{"formula": "lead tin oxide PbSnO2", "case": "ultrathin sheet", "xc": "GGA-PBE", "remark": "doubtful", "E_vac − E_CBM [eV]": 3.14}
{"formula": "PbSiAs2", "case": "ultrathin sheet", "xc": "rSCAN", "remark": "doubtful", "E_vac − E_CBM [eV]": 3.58}
{"formula": "Hf2ZrS3Se3", "case": "sheet", "xc": "SCAN", "E_vac − E_CBM [eV]": 5.08}
{"formula": "gallium chloride GaCl3", "case": "ultrathin sheet", "xc": "revPBE", "E_vac − E_CBM [eV]": 3.71}
{"formula": "sodium aluminum iodide NaAlI4", "case": "ultrathin sheet", "xc": "GGA-PBEsol", "E_vac − E_CBM [eV]": 4.11}
{"formula": "ordered InSe0.5S0.5", "case": "ultrathin sheet, biaxial in-plane strain ε = -2%", "xc": "GGA-PBE", "remark": "doubtful", "E_vac − E_CBM [eV]": 4.49}
{"formula": "InSb3Te6", "case": "sheet, on the lattice of BiSb3Te6", "xc": "HSE", "remark": "doubtful", "E_vac − E_CBM [eV]": 4.76}
{"formula": "Sb2Se2Te", "case": "ultrathin sheet, biaxial in-plane strain ε = +1.5%", "xc": "revPBE+SOC", "remark": "doubtful", "E_vac − E_CBM [eV]": 4.91}
{"formula": "ordered PbSn0.5Ge0.5S2", "case": "ultrathin sheet", "xc": "DFT-LDA", "remark": "doubtful", "E_vac − E_CBM [eV]": 2.97}
{"formula": "GeS", "case": "sheet, on the lattice of GeSe", "xc": "HSE", "E_vac − E_CBM [eV]": 3.27}
{"formula": "GaBCO", "case": "sheet", "xc": "GGA-PBEsol", "remark": "doubtful", "E_vac − E_CBM [eV]": 4.68}
{"formula": "ordered In0.5Ga0.5Se", "case": "ultrathin sheet", "xc": "TPSS", "remark": "doubtful", "E_vac − E_CBM [eV]": 4.26}
{"formula": "SnSe2", "case": "sheet", "xc": "GGA-PBEsol", "E_vac − E_CBM [eV]": 5.25}
{"formula": "CrBr3", "case": "sheet", "xc": "DFT-LDA", "E_vac − E_CBM [eV]": 4.84}
{"formula": "GeSb2Se4", "case": "ultrathin sheet", "xc": "rev-vdW-DF2", "remark": "doubtful", "E_vac − E_CBM [eV]": 4.97}
{"formula": "tin iodide SnI2", "case": "ultrathin sheet, with the lattice vectors of PbI2", "xc": "HSE", "E_vac − E_CBM [eV]": 3.73}
{"formula": "tin oxide SnO", "case": "ultrathin sheet, biaxial in-plane strain ε = -1%", "xc": "GGA-PBE", "E_vac − E_CBM [eV]": 2.82}
{"formula": "Sb2SeTe2", "case": "ultrathin sheet, biaxial in-plane strain ε = +1.5%", "xc": "DFT-LDA", "remark": "doubtful", "E_vac − E_CBM [eV]": 4.99}
{"formula": "tin telluride SnTe", "case": "ultrathin sheet", "xc": "GGA-PBEsol", "E_vac − E_CBM [eV]": 3.44}
{"formula": "tin bismuth telluride SnBi2Te4", "case": "ultrathin sheet", "xc": "GGA-PBEsol", "E_vac − E_CBM [eV]": 4.52}
{"formula": "BiSbSeTe2", "case": "ultrathin sheet", "xc": "GGA-PBE", "remark": "doubtful", "E_vac − E_CBM [eV]": 4.56}
{"formula": "Bi2Se3", "case": "sheet", "xc": "LAK", "E_vac − E_CBM [eV]": 4.93}
{"formula": "WS2", "case": "sheet, +1% uniaxial strain along a shortest lattice vector, other dimensions held", "xc": "r²SCAN", "E_vac − E_CBM [eV]": 4.12}
{"formula": "BeSiCS", "case": "ultrathin sheet", "xc": "r²SCAN", "remark": "doubtful", "E_vac − E_CBM [eV]": 4.28}